Task: estimate the HSE06 result for the (110) surface plane of AgCs<sub>2</sub>SbCl<sub>6</sub> double perovskite (Fm-3m, No. 225) (terminated by half a plane of Cl, with Cs<sub>2</sub>AgSbCl<sub>2</sub> beneath, from the bulk band edges).
Answer: VBM depth below vacuum 5.74 eV

Q: What does HSE06 give for a La dopant on a Hg site in Hg<sub>2</sub>MgSe<sub>3</sub> (Imm2, No. 44)?
A: The charge-state transition level (0/+) referenced to the VBM is 0.97 eV and the charge-state transition level (0/+) under the CBM is 0.00 eV.

Q: What does r2SCAN give for the (01-12) surface of NaMn(CN)3 (R-3) (ending in N over NaC)?
A: The mean of the two principal surface stresses (tension positive) is 0.5 N/m.

Task: estimate the r2SCAN result for the (010) surface plane of Y<sub>3</sub>La<sub>2</sub>Si<sub>4</sub> (P2<sub>1</sub>/c, No. 14) (LaY-terminated, with Si beneath).
Answer: mean of the two principal surface stresses (tension positive) 1.0 N/m

Task: estimate the HSE06 result for the (103) surface plane of ordered Sb<sub>2</sub>Se<sub>1.5</sub>S<sub>1.5</sub> (P2<sub>1</sub>/m, No. 11) (Se-terminated, with S (out of SbS<sub>2</sub>), SbSe, 2 Sb, SbS (out of SbS<sub>2</sub>) and Se beneath, from the bulk band edges).
Answer: VBM depth below vacuum 5.76 eV

Q: What does HSE06 give for the (010) surface plane of SnCa<sub>2</sub>S<sub>4</sub> (Pnma, No. 62) (terminated by half a plane of Ca, with S beneath, from the bulk band edges)?
A: The VBM depth below vacuum is 6.32 eV.

Task: estimate the r2SCAN with HSE06 band edges result for a Cl dopant on an O site in aragonite-type PbCO<sub>3</sub> (4c site (0.1, 0.25, 0.59), most favorable growth conditions for this defect).
Answer: defect formation enthalpy with the Fermi energy at midgap 1.88 eV

Task: estimate the r2SCAN result for the (110) surface plane of Mg<sub>4</sub>P<sub>6</sub>ON<sub>12</sub> (I-43m, No. 217) (terminated by half a plane of P, with 2 N beneath, from the bulk band edges).
Answer: VBM depth below vacuum 6.79 eV

Q: What does HSE06 give for the (001) surface of SiO2 (P-1) (ending in O over Si, from the bulk band edges)?
A: The EA is 3.89 eV.
As measured, SiO2 (amorphous) has an electron affinity of 0.9 eV (300 K, approximate).

Task: estimate the r2SCAN result for an isolated Nb impurity in ordered TiGe<sub>1.5</sub>Si<sub>0.5</sub> (C222<sub>1</sub>, No. 20) (remark: it replaces Ti).
Answer: enthalpy of solution at saturation -0.07 eV and volume change ΔV 1.2 Å³ per solute atom

Q: What does HSE06 give for the (101) surface plane of AlCa<sub>3</sub>P<sub>3</sub> (Pnma, No. 62) (terminated by Ca (out of CaP), with P (out of CaP) and Ca beneath, from the bulk band edges)?
A: The VBM depth below vacuum is 3.30 eV.

Task: estimate the HSE06 result for the (100) surface plane of Sn<sub>2</sub>ZnO<sub>5</sub> (Cmcm, No. 63) (Sn2ZnO5-terminated, with Sn2ZnO5 beneath, from the bulk band edges).
Answer: EA 4.33 eV

Q: What does r2SCAN+rVV10 with HSE06 band edges give for interstitial Se in InAsSe<sub>3</sub> (Cmc2<sub>1</sub>, No. 36)?
A: The ZPL for capture of a valence-band hole (initial charge state +1) is 0.62 eV and the Franck-Condon shift d<sub>FC</sub> for capture of a hole by a center of charge +1 is 0.54 eV.

Task: estimate the r2SCAN with HSE06 band edges result for a Si dopant on a vanadium site in α-V<sub>2</sub>Mg<sub>2</sub>O<sub>7</sub> (Wyck. 4e, frac. coords [0.19, 0.02, 0.81]) (remark: further charges may be stable).
Answer: charge-state transition level (-/0) referenced to the VBM 1.86 eV and charge-state transition level (-/0) under the CBM 2.93 eV

Q: What does r2SCAN with HSE06 band edges give for a F dopant on an O site in NbLaNaKO<sub>5</sub> (P4/nmm, No. 129) (crystallographic position 8j, x/a = 0.02, y/b = 0.02, z/c = 0.68) (remark: further charges may be stable)?
A: The emission bandwidth at room temperature for hole capture by a center of charge 0 is 0.75 eV.

Q: What does r2SCAN give for the (101) surface plane of InO (I4/mmm, No. 139) (O-terminated, with In beneath)?
A: The surface energy is 0.68 J/m².

Task: estimate the r2SCAN+rVV10 result for the (110) surface plane of LaSrI<sub>4</sub> (C2/c, No. 15) (SrI-terminated, with I beneath).
Answer: out-of-plane displacement of outer strontium atoms (positive away from the slab centre) -0.56 Å and out-of-plane displacement of outer iodine atoms (positive away from the slab centre) 0.08 Å

Task: estimate the r2SCAN with HSE06 band edges result for a W-on-Zn antisite in WZn<sub>2</sub>O<sub>4</sub> (C2/c, No. 15) (at the chemical potential limit most favorable to the defect) (remark: further charges may be stable).
Answer: defect formation enthalpy with the Fermi energy at midgap 2.85 eV

Task: estimate the r2SCAN+rVV10 result for CeNdO2Br2 (P4mm).
Answer: E<sub>form</sub> -3.22 eV atom⁻¹

Q: What does r2SCAN+rVV10 with HSE06 band edges give for a missing Ba atom in ordered BaSe<sub>0.8</sub>S<sub>0.2</sub> (Immm, No. 71) (2a position (0, 0, 0), optimal growth conditions for forming this defect) (remark: further charges may be stable)?
A: The defect formation enthalpy with the Fermi energy at midgap is 1.26 eV.

Task: estimate the r2SCAN with HSE06 band edges result for a missing Mg atom in Mg<sub>5</sub>BaAs<sub>4</sub> (P-3m1, No. 164) (defect at 2d (1/3, 2/3, 0.66), optimal synthesis conditions for its formation) (remark: further charges may be stable).
Answer: defect formation enthalpy with the Fermi energy at midgap 0.69 eV

Task: estimate the r2SCAN with HSE06 band edges result for a Li dopant on a Ca site in CNAS (NbAl<sub>3</sub>Ca<sub>3</sub>Si<sub>2</sub>O<sub>14</sub>) (at the chemical potential limit most favorable to the defect).
Answer: defect formation enthalpy with the Fermi energy at midgap 1.38 eV

Task: estimate the r2SCAN result for the (111) surface plane of Pd<sub>5</sub>Y<sub>3</sub> (Cmcm, No. 63) (Y-terminated, with Y and 2 Pd beneath).
Answer: out-of-plane displacement of outer yttrium atoms (positive away from the slab centre) -0.28 Å

Task: estimate the r2SCAN+rVV10 result for the (100) surface plane of WRb<sub>2</sub>S<sub>4</sub> (Pnma, No. 62) (RbS<sub>2</sub>-terminated, with S, half a plane of W and Rb beneath).
Answer: out-of-plane displacement of outer sulfur atoms (positive away from the slab centre) -0.04 Å and out-of-plane displacement of outer rubidium atoms (positive away from the slab centre) 0.00 Å